With DD-RSH-CAM, we obtain for a substitutional Bi atom (Bi(Si)) in c-Si (remark: spin-orbit coupling matters here, and is left out; a less sure level; may be too deep; this method missed its lab check) an ε(+/0) − E_v of 1.02 eV and an E_c − ε(+/0) of 0.06 eV. In experiments on Si (Fd-3m), the defect level below the conduction band is 70.6 meV (for Bi, donor, ground state A1). In experiments on Si (diamond, Fd-3m), the defect level below the conduction band is 0.069 eV (for Bi, 300 K, donor).
Calculations on the asymmetric 27.8° grain boundary (2 -8 7)/(-10 4 1) (Σ13) in fcc Al with PBEsol + Landauer transport (remark: the same calculation in r2SCAN missed its lab check) yield a Sharvin-corrected specific resistance of 0.332 fΩ m², a mean probability of electron backscattering into the (2 -8 7) grain for incidence from that grain of 31.8 %, a mean probability of electron backscattering into the (-10 4 1) grain for incidence from that grain of 34.1 % and an areal Landauer conductance of 0.9921 ×10¹⁵ S/m².
With RPBE, we obtain for Ru substituting for Al at the (101)[010] symmetric tilt grain boundary in θ-CuAl2 (1.08 solute atoms per nm²) (remark: not checked against measurements; a lower structure of the clean boundary exists) an E_seg at the most stable site vs. the same site type in bulk CuAl2 (negative if bound) of -0.68 eV.
With ωB97M-V//ωB97X-D3(BJ), we obtain for the gas-phase dissociative electron attachment e⁻ + IrMe → Ir⁻ + CH3 (remark: not checked against measurements) a reaction threshold energy from thermochemistry at 0 K of 1.45 eV.
With HSE06 on r²SCAN+rVV10 geometries, we obtain for Nd-doped monoclinic HfO2 (P21/c) with Nd on 6.25% of cation sites and charge-compensating vacancies on 1.56% of O sites (stress-free, Hf30Nd2O63 SQS supercell, one configuration) (remark: not checked against measurements; 4f levels left out) a highest occupied state relative to that of the ferroelectric Pca2_1 phase (anion alignment) of 0.00 eV and a conduction-band-minimum shift from the polar Pca21 phase's value, anion-aligned of 0.12 eV.
Calculations on the gas-phase dissociative ionization e⁻ + PHCl2 → PCl2 + H⁺ + 2 e⁻ with ωB97M-V//ωB97X-D3(BJ) (remark: not checked against measurements) yield a reaction threshold energy from thermochemistry at 0 K of 16.51 eV.
Calculations on a Ga atom (bonded to 4 O; 3.11 Å from the defect) at an O vacancy (charge +2; the missing O was bonded to 4 Zn; nearest metals Zn at 2.2 Å, Zn at 2.6 Å, Zn at 3.0 Å, Ga at 3.1 Å and Zn at 3.2 Å) in a-GaZnO (Ga:Zn = 1:2) with LAK on r²SCAN geometries (remark: such values missed their lab check; a learned potential made the glass) yield a C_Q(⁷¹Ga) of 18.4 MHz.
Calculations on C6H6 adsorbed on clean Ru(0001) surface (cell footprint 1.01 nm²) with r²SCAN+rVV10 yield a supercell dipole moment change due to adsorption, positive when the positive end points to the vacuum of 0.56 e Å, a change in work function upon adsorption of -1.04 eV, a vibrational zero-point term in the adsorption energy of -0.08 eV and an adsorption entropy from harmonic vibrational frequencies at 250 °C and 1 bar of -166 J/(mol K).
Calculations on a polar o-phase (Pca21) Hf0.5Zr0.5O2 (101) film with 8 layers of metal ions and vacuum on both sides (polar axis c, Hf and Zr in alternate planes, at -1.5% biaxial strain, bare, faces named by its polarization as cut) with one-shot HSE06 on r²SCAN+rVV10 orbitals and geometries (remark: not checked against measurements; the film left that phase as it relaxed, and what it became depends on the search) yield a surface excess energy per unit area, averaged over both sides and referenced to the equally strained crystal of 1.779 J m-2 and an energy difference ΔE relative to the undeformed monoclinic (P21/c) bulk crystal of 580.4 meV per cation.
Calculations on a C DB backed by three Si atoms near the 4H-SiC(0001)/Al2O3 interface (distance from interface 2 1.1 Å, within 4H-SiC, (000-1) C-face in contact with Al2O3) with HSE (remark: one site in one model) yield a total spin moment in charge state 0 of 1 Bohr magnetons, a shortest interatomic distance from the C atom to a bonded neighbour, Si, charge state 0 of 1.845 angstrom, a q_IAO(C), charge state 0 of -0.82 e and a largest Hirshfeld-projected spin on any one atom, an C atom, charge state 0 of 0.58 Bohr magnetons.
With HSE, we obtain for a Si dangling bond (backed by two O and one Si) near the interface of SiO2 on Si(111) (1.4 Å into the amorphous SiO2 from interface 1, total charge 0, reaction: Si• + NH3 → Si-NH2 + H) (remark: one path at one site in one model; the released atom ends up bonded, not free; an end point may not be fully relaxed; the path dips below its end; not checked against measurements) a reaction energy ΔE_r (E_FS − E_IS) of -0.85 eV.
With HSE06 on r²SCAN geometries, we obtain for an In atom (with a share of the trapped electrons; neighbours O at 2.07, 2.14, 2.20, 2.28 and 2.43 Å; nearest metal In at 2.85 Å; 1.89 Å from the defect) at an O vacancy holding one H (charge -1; as H on metal; the missing O was bonded to 3 In; nearest metals In at 1.9 Å, In at 1.9 Å, In at 2.0 Å, Zn at 2.9 Å and Ga at 3.5 Å) in melt-quenched amorphous InGaZnO4 (quench rate 3 K/ps) (remark: such values missed their lab check, which had only other elements; a learned potential made the glass; metals trap two of the electrons, and in HSE06 such forms are almost never as stable as charge +1; includes a lasting rearrangement of the glass; the sign means little, as η is near 1) a ¹¹⁵In C_Q of 125 MHz and an electric field gradient asymmetry parameter of 0.97.
Calculations on TaGe2 (P6222, #180) with r²SCAN yield a lattice parameter along the a axis of 4.970 angstrom and a c-axis lattice parameter of 6.744 angstrom. As measured, TaGe2 (P6222) has a = 4.95, c = 6.74 Å (hexagonal).
Calculations on the reaction C2H3O2* + H2O → AcOH + OH* at a full inhibitor layer of acetic acid (bound by AcOH + OH* → C2H3O2* + H2O; 3.4 per nm²) on a-WO3 with 4.1 OH/nm² (W native oxide model) (1.46 nm² surface unit cell, gas-phase pressure of 10 Pa) with transition-state theory on r²SCAN+rVV10 (remark: this method missed its lab check on layers' densities and losses; a higher saddle may lie on the way; one patch of a glass that a learned potential made; other bonds change too) yield an Arrhenius activation energy referenced to the adsorbed state at 250 °C of 1.72 eV, a log10 A (s⁻¹), reaction from the adsorbed state, 250 °C of 12.7, a log10 k_fwd (k_fwd in s⁻¹, adsorbed reactant) at 250 °C of -3.9 and a log10 k_r (reverse reaction, k_r in s⁻¹) at 250 °C of -5.8.
Calculations on the NbO(OH)2-NHNbO(OH)2 + H2O2 reaction (aq, Nb–N cleavage, O–O retained, cluster model of oxidized Nb nitride surface) (3 additional explicit H₂O, etchant at 1 mol L⁻¹, path starting with binding of the new group at the metal center) with r²SCAN-D4/SMD//B3LYP-D4 (remark: this method missed its lab check; the change with temperature is unreliable; rough, as its top isn't a saddle; the metal has fewer neighbors than in many solids, so may react far more easily than its film; the metal may hold too few waters; ωB97M-V's barriers on metals are below measured ones; forms with a further bridge, which can be much lower, were left out) yield a log10 of the Eyring rate constant per bond (s⁻¹) at 80 °C and 1 M etchant of 6.8.
With r²SCAN with HSE06 band edges, we obtain for an interstitial Li atom (Li(i)) in rutile TiO2 (P42/mnm, #136) (best-case growth conditions for incorporation, μ_Li = -1.84 eV with the elemental standard state as zero) (remark: a lower state may be missing; not checked against measurements) an E_f(q = +1, E_F = E_VBM) of -2.46 eV and a formation energy for E_F in the middle of the band gap of -0.77 eV.
Calculations on the cleavage of the Si–C bond in Si(OH)3-CH2SiH3 (model cluster for SiC or SiCO) by aqueous HF2⁻ (3 further explicit waters, etchant at 1 mol/L, an alternative to the lowest path found, dissociative path) with r²SCAN-D4/SMD//B3LYP-D4 (remark: this method missed its lab check) yield an overall free-energy barrier ΔG‡ (25 °C, largest climb from the reactants or any earlier minimum) of 151.4 kJ/mol.
With r²SCAN+rVV10, we obtain for EtNH2 adsorbed on bare Cu(111) (coverage 1.14 per nm², intact) a deformation energy of the substrate of 0.09 eV, an adsorbate contribution to the deformation energy of 0.03 eV, a ΔE_int of the deformed adsorbate and slab of -1.16 eV and a dispersion component of the adsorption energy from the nonlocal correlation functional of -0.31 eV.
With GGA-PBEsol, we obtain for Lu-substituted wurtzite Ga0.75Sc0.25N (4.17% cation-site substitution) (0 GPa, one Ga34Sc12Lu2N48 quasirandom supercell, lowest of the unconstrained ferroelectric switching paths found, 48 formula units) (remark: not checked against measurements) a ΔE_sw (switching barrier) of 82.1 meV per formula unit.
Calculations on the aqueous equilibrium [In(H2O)6]³⁺ + HS⁻ ⇌ [In(HS)(H2O)5]²⁺ + H2O (ligand, in any protonation state: sulfide) with LC-ωPBE-D3(BJ)/SMD//B3LYP-D4 with no outer waters (remark: the same calculation in ωB97M-V/SMD missed its lab check; the method's mean absolute error on like measurements is 8.8 log units) yield a log10 K_assoc at T = 25 °C of 22.2.
Calculations on MoO2Cl2 adsorbed on a full inhibitor layer of butanethiol (bound by BuSH → C4H9S* + H*; 5.1 per nm²) on bare C54-phase TiSi2(001) (cell footprint 1.57 nm²) with optB88-vdW//r²SCAN+rVV10 (remark: not checked against measurements; the slab has a lower form) yield a non-dissociative adsorption energy (negative if bound) of -0.77 eV.
With LDA on r²SCAN geometries, we obtain for the four-layer hexagonal inclusion on (111) in Au (Fm-3m, #225) (for the two interfaces together) (remark: not checked against measurements) a fault energy per unit area of 72.8 mJ/m².
Calculations on one W atom on free-standing monolayer 1H-MoS2 with two neighbouring empty S columns (at the transition state for passing through) with r²SCAN+rVV10 yield a vertical distance from the sheet midplane of 0.72 angstrom, an electrons lost by W according to Bader charge analysis of 0.49 e, a Hirshfeld moment on W of 0.00 Bohr magnetons, a net spin moment of 0 Bohr magnetons, a shortest tungsten–molybdenum distance of 2.36 angstrom and a shortest tungsten–sulfur distance of 2.50 angstrom.
With rev-vdW-DF2//r²SCAN+rVV10, we obtain for the reaction BuSH → SBu* + H* (by S-H scission, opening one of the surface's Si-O bonds; BuSH = butanethiol) on amorphous SiO2 after drying, with exposed, strained Si and a free OH coverage of 1.4 per nm² (cell footprint 1.45 nm²) (remark: not checked against measurements; one patch of a glass that a learned potential made; the slab has a lower form) a ΔE_rxn (separated reactants → adsorbed products) of -1.85 eV.
Calculations on the gas-phase reaction SiCl2(CH3)2 → SiCl2CH3 + CH3 with a collision-limit estimate on PBE0-D3(BJ) with Lindemann falloff (remark: not checked against measurements) yield a log10 of the upper limit to the rate constant in s⁻¹ at 300 °C in 100 Pa of N2 of -15.4.
Calculations on the Σ77 (645)[11-2] symmetric tilt grain boundary in CsCl-type IrAl with r²SCAN + Landauer transport (remark: this method missed its lab check on pure metals' clean boundaries; may not be converged) yield a Sharvin-corrected specific resistance of 6.40 fΩ m², an average electron reflection coefficient of 66.5 % and an areal Landauer conductance of 0.1038 ×10¹⁵ S/m².
Calculations on Ge (Fd-3m) (in tension along [211], other stresses relaxed) with r²SCAN yield a transverse strain along [01-1] at 1% tensile strain of -0.2 %, a transverse strain along [01-1] at 2.5% tensile strain of -0.5 %, a transverse strain along [01-1] at 5% tensile strain of -0.9 %, a transverse strain along [01-1] at 7.5% tensile strain of -1.2 %, a transverse strain along [01-1] at 10% tensile strain of -1.5 % and a transverse strain along [01-1] at 12.5% tensile strain of -1.8 %.
With PBEsol at r²SCAN's lattice, we obtain for the Al-C pair (Al(Si)–C(Si)) in beta-Si3N4 (P63/m, #176) (charge 0, C1 symmetry, local vibrational mode: the 3rd highest of 3, mostly of atoms other than the defect's C, in a phonon gap) (remark: its lab check passed, but had no case like this; may lie within the host's longitudinal optical band) a harm. freq. of 757 cm-1.
With GGA-PBEsol, we obtain for Zn+V co-substituted AlN in the zinc blende structure (cation site fractions: Zn 33.3%, V 16.7%) (stress-free, Al24Zn16V8N48 SQS supercell, one configuration) (remark: not checked against measurements) an energy difference from the wurtzite phase, E − E_wurtzite of 6.3 meV per formula unit.
With r²SCAN, we obtain for a free-standing (100) slab, 0.68 nm thick, of AlMo3 (Pm-3n, #223) (5-layer slab, Al/Mo-terminated on both sides, transport along the lower-conductivity in-plane <100> direction at 300 K) (remark: not checked against measurements; magnetic here, unlike the bulk, perhaps spuriously; functionals differ widely on its moments) a Sharvin conductance per unit width with E_F shifted by -0.2 eV of 6.91 G₀/nm, a Sharvin conductance per unit width with E_F shifted by -0.1 eV of 6.31 G₀/nm, a Sharvin conductance per unit width with E_F shifted by +0.1 eV of 5.71 G₀/nm and a Sharvin conductance per unit width with E_F shifted by +0.2 eV of 6.09 G₀/nm.
Calculations on the Hf–Os pair (neutral atoms, isolated) (b = 0 trajectory on the lowest electronic state found, as a function of relative translational energy) with scalar-relativistic PBE0 (remark: not checked against measurements; lacks spin-orbit coupling, which matters here) yield a r_min at 1 eV of 1.686 angstrom, a r_min at 3 eV of 1.645 angstrom, a r_min at 10 eV of 1.545 angstrom, a r_min at 30 eV of 1.396 angstrom and a r_min at 100 eV of 1.185 angstrom.
Calculations on the reaction Ir(C2H4)2(acac)* → Ir(CH3C(O)CC(CH3)O)(C2H4)2* + H* on Ir(111) (acac: acetylacetonate) with optB88-vdW//rev-vdW-DF2 (remark: this method puts whole depositions too far uphill) yield an energy change of the surface reaction, each species adsorbed on its own of -0.33 eV.